According to PBE, scandium aluminate in R$\bar{3}$c, no. 167 has a hole effective mass (harmonic mean over directions) of 0.931 mₑ and a highest Γ-point phonon frequency of the simulation cell of 726.2 cm^-1. According to mBJ, tetragonal RbK2TaO8 in #82 (remark: doubtful) has a hole effective mass (harmonic mean over directions) of 6.589 mₑ. At the PBE level, MgCdAl$_{4}$S$_{8}$ in F$\bar{4}$3m, no. 216 shows a hole effective mass (harmonic mean over directions) of 0.858 mₑ. At the PBE level, W$_{2}$MoS$_{5}$Se in Cm, no. 8 shows a hole effective mass (harmonic mean over directions) of 0.778 mₑ. According to LDA, a freestanding sheet of I-copper tungsten sulfide (number of layers: 1) has a hole effective mass (harmonic mean over directions) of 0.533 mₑ. At the rev-vdW-DF2 level, a sheet of WS2 in P63/mmc (4 layers) shows a hole effective mass (harmonic mean over directions) of 0.624 mₑ. At the r2SCAN level, SnSi3O8 in P2 (remark: doubtful) shows a hole effective mass (harmonic mean over directions) of 1.419 mₑ. According to PBEsol, tetragonal KRb2AsCl5F in I4mm (remark: doubtful) has a hole effective mass (harmonic mean over directions) of 3.437 mₑ. At the LDA level, MnNiAs2O6 in R3m (remark: doubtful) shows a hole effective mass (harmonic mean over directions) of 0.553 mₑ. According to PBE+SOC, Cu$_{4}$Br$_{3}$Cl in P$\bar{4}$3m, no. 215 has a hole effective mass (harmonic mean over directions) of 0.491 mₑ, an arithmetic mean of the Voigt and Reuss shear moduli of 11.95 GPa, a polycrystalline Young's modulus (Hill) of 32.87 GPa, a highest Γ-point phonon frequency of the simulation cell of 195.0 cm^-1, a CuCl–CuBr mixing energy (F$\bar{4}$3m endmembers as reference) of 3.108 meV/atom and a Poisson's ratio (Voigt–Reuss–Hill average) of 0.376. At the r2SCAN level, Pb3Si2GeC6 in P31m shows a hole effective mass (harmonic mean over directions) of 0.274 mₑ, an arithmetic mean of the Voigt and Reuss shear moduli of 98.71 GPa, a polycrystalline Young's modulus (Hill) of 240.3 GPa, a highest Γ-point phonon frequency of the simulation cell of 794.9 cm^-1 and a PbSiC$_{2}$–PbGeC$_{2}$ mixing energy (P3m1 endmembers as reference) of -5.621 meV/atom. At the r2SCAN+D3(BJ) level, a freestanding sheet of 2H-WSSe (2-layer stack) shows a hole effective mass (harmonic mean over directions) of 1.151 mₑ. At the LAK level, Al$_{3}$InGa$_{2}$As$_{6}$ in P1, no. 1 shows a hole effective mass (harmonic mean over directions) of 0.226 mₑ. At the PBEsol+D3 level, GaAl$_{3}$PSb$_{2}$As in Pm, no. 6 shows a hole effective mass (harmonic mean over directions) of 0.217 mₑ. According to PBE, GaBAs2 in P-4m2 has a hole effective mass (harmonic mean over directions) of 0.145 mₑ. At the PBEsol level, Mg$_{2}$SnSiN$_{4}$ in Pc, no. 7 shows a hole effective mass (harmonic mean over directions) of 1.142 mₑ, an arithmetic mean of the Voigt and Reuss shear moduli of 78.56 GPa, a polycrystalline Young's modulus (Hill) of 200.6 GPa and a highest Γ-point phonon frequency of the simulation cell of 822.3 cm^-1. At the GFN1-xTB (tight binding) level, SnGeSi$_{8}$C$_{10}$ in C222, no. 21 (remark: doubtful) shows a hole effective mass (harmonic mean over directions) of 0.709 mₑ. At the PBE+D3(BJ) level, Sr$_{4}$H$_{3}$F$_{5}$ in P$\bar{4}$3m, no. 215 shows a hole effective mass (harmonic mean over directions) of 4.957 mₑ, a highest Γ-point phonon frequency of the simulation cell of 894.7 cm^-1 and a SrF$_{2}$–SrH$_{2}$ mixing energy (Fm$\bar{3}$m endmembers as reference) of 2.485 meV/atom. At the r2SCAN level, LiCa2Mg2B3N6 in Fmmm shows a hole effective mass (harmonic mean over directions) of 0.819 mₑ and a highest Γ-point phonon frequency of the simulation cell of 1826 cm^-1. At the LDA level, CdScInSe$_{4}$ in P222, no. 16 (remark: doubtful) shows a hole effective mass (harmonic mean over directions) of 1.011 mₑ. At the PBE+D3(BJ) level, CdSnGe$_{2}$O$_{7}$ in C2, no. 5 shows a hole effective mass (harmonic mean over directions) of 2.569 mₑ. At the PBEsol level, Sn3SiC4 in P-43m shows a hole effective mass (harmonic mean over directions) of 0.496 mₑ, an arithmetic mean of the Voigt and Reuss shear moduli of 101.9 GPa, a polycrystalline Young's modulus (Hill) of 250.5 GPa, a highest Γ-point phonon frequency of the simulation cell of 691.3 cm^-1, a SiC–SnC mixing energy (F$\bar{4}$3m endmembers as reference) of 61.16 meV/atom and a Poisson's ratio (Voigt–Reuss–Hill average) of 0.229. According to PBE+D3(BJ), a freestanding sheet of indium monotelluride in P6$_{3}$/mmc, no. 194 (2-layer stack) has a hole effective mass (harmonic mean over directions) of 1.387 mₑ. At the LDA level, a sheet of SnPtS2Se2 in C2/m (3 layers) shows a hole effective mass (harmonic mean over directions) of 0.327 mₑ.